* AlIn4P4Sb [Imm2], +1.5% (001) biaxial strain: r²SCAN a-axis length 4.265 Å, unit-cell edge length b 4.266 Å, lattice constant c 29.19 Å, D_calc 4.577 g/cm3, mean nearest-neighbour distance 2.555 Å, distance from aluminum to the closest atom in its first coordination shell 2.441 Å
* HfS6Sn3Te2 [P3m1]: HSE06+D3(BJ) theoretical bandgap energy 0.00 eV
* Au6NiPd [I4/mmm]: LDA electronic DOS in a window of about ±0.2 eV centered on the Fermi energy 0.491 states/eV per atom
* Ca5In4Al [P4/mmm], on the lattice of Ca5Mg4Al: r²SCAN electronic DOS in a window of about ±0.2 eV centered on the Fermi energy 0.439 states/eV per atom, G_Hill 19.00 GPa, modulus of elasticity (Hill average) 46.16 GPa, C11 38.76 GPa, C12 21.31 GPa, C13 21.22 GPa
* Cs3NiO2 [P4_2/mnm]: mBEEF volume per atom 29.3 Å^3/atom
* Hf4N3 [R-3m], -3% (0001) biaxial strain: MACE-MPA-0 (machine-learned potential) E(ε) − E(0) 32.92 meV/atom, average in-plane normal stress (+ tensile, − compressive) -13.75 GPa
* Ga3In2P5 [Imm2]: r²SCAN volume per atom 22.3 Å^3/atom
* NbS2 [P6_3/mmc], -3% strain applied along the [11-20] axis: rVV10 electronic DOS in a window of about ±0.4 eV centered on the Fermi energy 0.594 states/eV per atom, E(ε) − E(0) 8.514 meV/atom, σ_uniaxial (tensile > 0) -4.845 GPa